First-principles data

CrF6Ir (R-3) by r²SCAN+U and HSE06 -> static dielectric constant 5